{"compound": "NiRhIr2", "space_group": "P4/nmm", "system": "wavelength: 633, thickness: 10", "method": "r²SCAN", "minimum plasma energy over polarizations [eV]": 4.35, "reflectance (633 nm) [%]": 76, "localized surface plasmon resonance quality factor −ε_1/ε_2 at 633 nm": 0.60, "perceptual lightness L*": 90, "a* (redness/greenness)": -1, "b* value": 1}